DFT results

rev-vdW-DF2 gives the band of the bend of OH bonded to Si (mixed with the Si-O stretch of OH bonded to Si; motion of the slab's own bonds; 2 modes per cell) at the reacting site before the step O-H* + HfCp2Me2 → O-Hf(C5H5)2Me* + CH4 on hydroxylated α-cristobalite SiO2(101) (single silanols, 4.9 OH/nm²) (in-plane cell area of 1.6 nm²) (remark: not checked against measurements) an IR intensity per cell with the field normal to the surface of 27 km/mol.
r²SCAN+rVV10 gives the band of the bend of OH bonded to In and Zn (mixed with the Ga-O stretch of O bonded to Ga and Si; the lower in wavenumber of 2 such; one mode per cell) at the reacting site after the step O-H* + O-SiH2(NEt2)* → (O)2SiH2* + HNEt2 (earlier: SiH2(NEt2)2 binds at O-H and loses NEt2 as HNEt2) on a-InGaZnO4 (6.9 OH/nm²) (in-plane cell area of 1.2 nm²) (remark: not checked against measurements; one small patch, and a learned potential made the glass; the product may have lower forms; less sure, as it couples to atoms that were held) an IR intensity per cell with the field normal to the surface of 18 km/mol.